Compound & Space group & Case & Method & Remark & Energy difference ΔE with respect to the P3m1 arrangement having 17% dissimilar-atom pairs [meV per atom] \\
\hline
MgZnO2 (magnesium zinc oxide) & #156 & P3m1 order with 33% unlike pairs & rigid-ion Morse (force field) & - & -0.125 \\
Ga2AlSb3 (gallium aluminum antimonide) & #156 & P3m1 order with 33% unlike pairs & PBE+D4 & doubtful: the cell isn't fully relaxed & 0.893 \\